First-principles data

At the r2SCAN meta-GGA level, an O atom (bonded to 4 In; 3.34 Å from the defect) at interstitial H (charge -1; as a hydroxyl; nearest metals Zn at 2.4 Å, In at 2.8 Å, In at 2.9 Å, In at 3.0 Å and In at 3.1 Å) in In-Zn-O in the amorphous phase (In:Zn at. ratio 2:1) (remark: such values missed their lab check; a learned potential made the glass; metals trap two of the electrons, and in HSE06 such forms are almost never as stable as charge +1) shows an oxygen-17 quadrupolar coupling C_Q of 1.16 MHz and a η (EFG) of 0.74. According to r2SCAN meta-GGA, an O atom (bonded to 3 Ga; 2.97 Å from the defect) at an O vacancy (charge +2; the missing O was bonded to 3 Ga; nearest metals Ga at 2.3 Å, Ga at 2.3 Å, Ga at 2.5 Å, Ga at 3.1 Å and Ga at 3.1 Å) in Ga$_{2}$O$_{3}$ with an amorphous structure (remark: such values missed their lab check; a learned potential made the glass) has an oxygen-17 quadrupolar coupling C_Q of 5.90 MHz and a η (EFG) of 0.36.